Ta(CH<sub>3</sub>O)<sub>2</sub>(OH)<sub>3</sub> + H<sub>2</sub>O → Ta(CH<sub>3</sub>O)(OH)<sub>4</sub> + CH<sub>3</sub>OH (gas-phase protonolysis) by ωB97X-D3(BJ) -> length of the reacting Ta–O bond in the first reactant 1.89 Å, Mayer bond order of the reacting Ta-O bond in the first reactant 1.13, atomic charge of Ta in the first reactant from Hirshfeld population analysis 0.87 e, reacting H-O bond distance in reactant 2 0.96 Å, Mayer bond order of the reacting H-O bond in the second reactant 1.00